DFT results

Formula & Case & Functional & Remark & Result \\
\hline
low-cristobalite SiO$_2$(101) with 4.9 single silanol groups per square nanometre & reaction O-Ni(iPr-amd)* + H2O + H2O → O-Ni(OH)* + HiPr-amd + H2O (co-reactant's ligand exchange; following O-H* + Ni(iPr-amd)2 → O-Ni(iPr-amd)* + HiPr-amd; the grafted Ni is bonded to one O and one OH of the surface; iPr-amd = N,N'-diisopropylacetamidinato), slab model with a 1.63 nm² lateral cell & transition-state theory on ωB97M-V//r²SCAN+rVV10 & r2SCAN+rVV10 missed its lab check on barriers; a higher saddle may lie on the way; a spin crossing wasn't calculated; the products lie above the transition state; the reference surface isn't in its lowest form; the reference surface relaxed to a lower form & log10 of the rate constant of crossing the barrier in s⁻¹ (from the adsorbed state, 100 °C) 6.2; log10 of the rate constant of crossing the barrier in s⁻¹ (from the adsorbed state, 200 °C) 7.7; log10 of the rate constant of crossing the barrier in s⁻¹ (from the adsorbed state, 300 °C) 8.7; log10 of the rate constant of crossing the barrier in s⁻¹ (from the adsorbed state, 400 °C) 9.4 \\
β-Si$_3$N$_4$(0001) with a mixed termination of 6.0 NH$_2$ nm⁻² and 6.0 NH nm⁻² & etch step (*N)2SiF2 + HF(g) + MeOH(g) → (*N)SiF3 + *NH + CH3OH(g) (HF breaking the Si-N back bond, with MeOH as the proton's relay; once the site has reacted with 1 HF; the site also has a dative bond to *NH2), simulation box with 1.50 nm² in-plane area & transition-state theory on RPBE//r²SCAN+rVV10 & r2SCAN+rVV10 missed its lab check on barriers; a higher saddle may lie on the way; a lower path may exist & log10 of the rate constant of crossing the barrier in s⁻¹ (from the adsorbed state, 25 °C) -16.9; log10 of the rate constant of crossing the barrier in s⁻¹ (from the adsorbed state, 250 °C) -4.0; log10 of the rate constant of crossing the barrier in s⁻¹ (from the adsorbed state, 600 °C) 2.9 \\